Calculated properties

| compound | space group | system | method | theoretical electronic band gap [eV] |
|---|---|---|---|---|
| Al2GaPSb2 | Imm2, No. 44 | (100) facet, 6.3 Å slab | HSE06 | 0.77 |